First-principles data

SevenNet-0 (machine-learned potential) gives Ba3HgN2O [P4/mmm, No. 123] an elastic stiffness coefficient c44 of 24.54 GPa, a ν_H of 0.294, a polycrystalline longitudinal sound velocity of 3.636 km/s, a polycrystalline transverse sound velocity of 1.965 km/s and a θ_D from elastic constants of 224.7 K.

DFT-PBEsol predicts that Fe3GaAl2 [P4/mmm, No. 123] (remark: without LO-TO splitting) has a highest phonon wavenumber at q = 0 (without LO–TO splitting) of 345 1/cm.

PET-MAD-S 1.6 (machine-learned potential) gives Ag4AuSn [C2, No. 5] ([001] axis strained uniaxially by -3.6%) a minimum optical phonon frequency ω_min at the Γ point (imaginary modes negative) of 58.67 1/cm.

PET-MAD-S 1.6 (machine-learned potential) predicts that Ti3Mo3IrAl [R3, No. 146] has an elastic stiffness coefficient c44 of 99.24 GPa, a ν_H of 0.294, a polycrystalline longitudinal sound velocity of 5.780 km/s, a polycrystalline transverse sound velocity of 3.122 km/s and a θ_D from elastic constants of 416.7 K.

PET-OMAD-S (machine-learned potential) predicts that ordered Ga0.25Al0.75N [Pm, No. 6] has a VRH shear modulus G of 109.7 GPa, a VRH Young's modulus of 276.2 GPa, a ν_H of 0.260, a Vickers hardness (empirical model) of 16.56 GPa, a polycrystalline longitudinal sound velocity of 9.177 km/s and a polycrystalline transverse sound velocity of 5.229 km/s.

HSEsol predicts that TiV2CN2 [P-3m1, No. 164] has a minimum optical phonon frequency ω_min at the Γ point (imaginary modes negative) of 176.1 1/cm.

MACE-MPA-0 (machine-learned potential) gives AuGeAs2 [C2/m, No. 12] (+1% isotropic strain within the (100) plane) a strain energy of 1.713 meV atom⁻¹ and an avg. in-plane stress (+ = tension) of 1.283 GPa.

DFT-PBEsol predicts that InSn [P21/m, No. 11] has a volume per atom of 26.1 Å^3/atom.

DFT-PBEsol predicts that Ti3TaIr2 [Cmmm, No. 65] has a volume per atom of 15.1 Å^3/atom.

DFT-HSE06 gives BaMgAg [P-6m2, No. 187] a calculated band-gap energy of 0.00 eV.

sX-LDA gives NiRhF6 [R-3, No. 148] (+2.4% equibiaxial strain in (0001), other strain components zero) a maximum local spin moment of 1.851 Bohr magnetons.

PET-OMAD-S (machine-learned potential) predicts that alpha-lead(II) fluoride [Pnma, No. 62] has a θ_D from elastic constants of 174.6 K. In experiments on PbF2 (phase not stated), the Debye temperature is 225 K (single crystal).

DFT-PBEsol gives WNi4 [I4/m] a formation enthalpy of -0.13 eV per atom.

r²SCAN+rVV10 gives Al2AsSbO8 [Cmmm, No. 65] a volume per atom of 9.5 Å^3/atom.

DFT-r2SCAN gives Ag2CuVTe4 [P-42m] a harmonic mean of the directional hole effective masses of 0.598 m0.

DFT-r2SCAN gives GaPOSeS2 [P1, No. 1] a mean electronic dielectric constant ε_∞ of 4.707 and a static refractive index n(0) averaged over directions of 2.170.

DFT-HSE06 gives Sr4Zn [Pm-3m, No. 221] (lattice fixed to that of Sr4Ag) a minimum optical phonon frequency ω_min at the Γ point (imaginary modes negative) of 36.63 1/cm.

rMS-RPBEl gives Al2BP2As [P3m1, No. 156] (-1% isotropic strain within the (10-10) plane) a strain energy of 2.537 meV atom⁻¹ and an avg. in-plane stress (+ = tension) of -2.171 GPa.

DFT-r2SCAN gives RbPtO6Cl [P312, No. 149] ([0001] axis strained uniaxially by +0.5%) a volume per atom of 14.7 Å^3/atom.

DFT-r2SCAN predicts that Na4Ag2Br3Cl3 [Amm2, No. 38] has a ρ_calc of 3.829 g/cm^3, an average nearest-neighbor distance of 2.807 Å, a lattice constant a of 5.740 Å, a lattice parameter b of 5.743 Å, a length of lattice vector c of 17.20 Å and a mean Cl–neighbor distance (6 nearest neighbors) of 2.848 Å.

DFT-PBEsol gives LiTaIrAl [F-43m] (+4.5% biaxial strain in the (001) plane) a strain energy of 46.47 meV atom⁻¹ and an avg. in-plane stress (+ = tension) of 11.38 GPa.

M06-SX gives RbAsS2 [Cc, No. 9] (-1% isotropic strain within the (010) plane) a calculated band-gap energy of 3.05 eV.

DFT-r2SCAN gives MoW3O12 [P1] a mean electronic dielectric constant ε_∞ of 5.389 and a static refractive index n(0) averaged over directions of 2.321.

DFT-PBEsol predicts that Cu3VO3Te [R3m, No. 160] has an elastic stiffness coefficient c44 of 0.34 GPa.